Calculated properties

Calculations on Co3Ag2Al (space group C2/m) with EAM (force field) yield a lowest optical phonon at the zone centre (negative if imaginary) of 90.66 cm⁻¹.

Calculations on Hf on the Nb site in niobium vanadium oxide NbVO5 (space group Pnma, No. 62) (substitution level 1/4) with r²SCAN (remark: doubtful) yield a substitution energy of 0.18 eV.

Calculations on a (11-20) slab of chromium aluminum fluoride CrAlF6 (space group R-3, No. 148) (d_slab = 12.4 Å) with PBEsol yield a net moment of 0.38 μB/atom.

With vdW-DF-C09, we obtain for Bi on the Te site in magnesium yttrium telluride MgY2Te4 (space group I4_1/amd, No. 141) (substitution level 1/16) (remark: doubtful: it includes the strain energy of another functional's geometry) a substitution energy of 2.34 eV.

Calculations on BiSb3Se4Te2 (space group Cm) with r²SCAN+D3(BJ) yield a lattice constant a of 7.185 Å, a lattice constant b of 12.43 Å and a lattice constant c of 19.83 Å.

With LDA, we obtain for a (11-20) slab of scandium sulfide Sc3S2 (space group R-3m, No. 166) (d_slab = 7.1 Å) (remark: doubtful: it includes the strain energy of another functional's geometry) a surface energy of 1.44 J/m2.

With HSE12s, we obtain for the (010) surface of CaAg3Ga3 (space group P21/m) (10.9 Å film) a density of states within about 0.2 eV of the Fermi level of 0.355 states/eV per atom.

With LDA, we obtain for an atomically thin sheet of Sn2Te2Se (space group R-3m, No. 166) (layer count 1) a work function of 4.97 eV.

Calculations on Al on the In site (site 1 of 2) in monoclinic InVO4 (space group C2/m, No. 12) (substitution level 1/4) with HSE06 yield a theoretical widest gap near the Fermi level of 4.605 eV and a theoretical gap between filled and empty levels of 4.605 eV.

With EAM (force field), we obtain for FeNi7 intermetallic (space group P-6m2, No. 187) a shear modulus (Hill average) of 65.72 GPa, a Young's modulus (Hill average) of 172.1 GPa, an elastic constant C11 of 280.1 GPa, an elastic constant C12 of 140.2 GPa, an elastic constant C13 of 71.37 GPa and an elastic constant C33 of 246.1 GPa.

With r²SCAN+D3(BJ)-ATM, we obtain for Zn on the Al site (site 1 of 5) in indium gallium aluminum arsenide InGa2Al5As8 (space group Cm, No. 8) (substitution level 1/10) a substitution energy of 1.28 eV.

Calculations on the (100) surface of AuCu2Zn (space group I-4m2) (7.5 Å film) with r²SCAN+rVV10 yield a density of states within about 0.2 eV of the Fermi level of 0.287 states/eV per atom.